Computed values

K2NaInI4 (P2/m)
functional: HSE06+BSE
n$_{BSE}$(589 nm): 2.322

chalcopyrite LiInS$_{2}$ (I$\bar{4}$2d)
functional: G0W0+BSE
n$_{BSE}$(589 nm): 2.331
observed: LiInS2 (Pna21): refractive index = 2.1841 (single crystal, at 650 nm, least principal value, as-grown)